First-principles data

AgCo$_2$Ta in P4/mmm, tetragonal | DFT-LDA (remark: doubtful) | mean Fermi velocity: 2.214 10⁵ m/s
ordered Si$_{0.75}$Sn$_{0.25}$ in Pm-3m, cubic | vdW-DF3-opt1 | mean Fermi velocity: 10.04 10⁵ m/s
AgPd$_2$Sn in P4/mmm, tetragonal, with the lattice vectors of Au$_2$AgSn | DFT-LDA (remark: doubtful) | mean Fermi velocity: 6.968 10⁵ m/s
MoNi in Pmma, orthorhombic | optB88-vdW (remark: doubtful) | mean Fermi velocity: 3.175 10⁵ m/s
Au$_2$CdCe in Fm-3m, cubic | r2SCAN meta-GGA (remark: doubtful) | mean Fermi velocity: 4.454 10⁵ m/s
AuRuScZr in P4mm, tetragonal, with the lattice vectors of ScZrRuRh | HSE06 hybrid DFT (remark: doubtful) | mean Fermi velocity: 5.518 10⁵ m/s